KAg2PS4 [I-42m] by r2SCAN shifted to the HSE06 gap => refractive index for 589 nm light polarised normal to the c axis 2.46, refractive index at 589 nm for light polarized along c 2.31